According to r2SCAN, Mg2AgGaTe4 in No. 121 (+4.5% uniaxial strain along [001]) has an E_strained − E_unstrained of 5.476 meV atom⁻¹ and a uniaxial stress (+ tensile, − compressive) of 1.290 GPa.

According to PBEsol+SOC, Ni7Al in No. 139 (-1.5% biaxial strain in the (100) plane) has a computed electronic band gap of 0.00 eV.

At the HSEsol level, RaAlO6I in No. 149 shows a computed direct gap Eg,dir of 4.644 eV.

According to PBEsol, Ti6Mn3TlCd2 in Cmmm has a Debye characteristic temperature from elastic data of 352.8 K.